DFT results

rock-salt MgO supercell with 2 of its 16 Mg atoms replaced by Be, one quasi-random cell, (001) film at -1% biaxial strain, space group P1, pseudocubic axes a ≤ b | r2SCAN+rVV10 (remark: not checked against measurements; includes local shifts around the defects) | mean polar displacement of Mg along a: 0.023 Å | mean polar displacement of Mg along b: 0.009 Å | mean polar displacement of Mg along c: 0.029 Å | ionic polarization from formal charges: 19.4 μC/cm²
(110)-oriented rock-salt MgO/BeO superlattice, 5 and 1 cation planes in turn, stress-free, space group Pm, pseudocubic axes a ≤ b | DFT-PBEsol (remark: not checked against measurements) | mean polar displacement of Mg along a: 0.018 Å | mean polar displacement of Mg along b: 0.018 Å | mean polar displacement of Mg along c: 0.076 Å | ionic polarization from formal charges: 34.7 μC/cm²
rock-salt MgO supercell with 4 of its 16 Mg atoms replaced by Be, one quasi-random cell, stress-free, space group P1, pseudocubic axes a ≤ b ≤ c | DFT-PBEsol (remark: not checked against measurements; includes local shifts around the defects) | mean polar displacement of Mg along a: 0.046 Å | mean polar displacement of Mg along b: 0.051 Å | mean polar displacement of Mg along c: 0.074 Å | ionic polarization from formal charges: 50.6 μC/cm²
rock-salt MgO supercell with 1 of its 16 Mg atoms replaced by Be, (001) film at +1% biaxial strain, space group Cm, pseudocubic axes a ≤ b | DFT (LDA) (remark: not checked against measurements; includes local shifts around the defects) | mean polar displacement of Mg along a: 0.018 Å | mean polar displacement of Mg along b: 0.018 Å | mean polar displacement of Mg along c: 0.015 Å | ionic polarization from formal charges: 11.2 μC/cm²